| Formula | System | Method | Remark | Minimum Zn–F bond length [Å] | Distance from Zn to its farthest bonded F neighbor [Å] | Length of the Zn–O bond [Å] | Zn–Cl bond length to the adsorbate [Å] |
|---|---|---|---|---|---|---|---|
| fluorinated wurtzite ZnO(10-10), with 11.9 F per nm² | surface Zn atom (bonded to 2 F and O, and to Cl of the adsorbate; 1.2 Å below the adsorbate-free surface's top heavy atom) beside reacted ZrCl4 (split into Cl3F2Zr (with F2 from the slab, on O and Zn) and Cl (on Zn)), coverage 0.75 per nm² | r2SCAN+rVV10 | the surface is metastable, as it has a lower form; other products may be lower | 1.93 | 2.09 | 2.03 | 2.30 |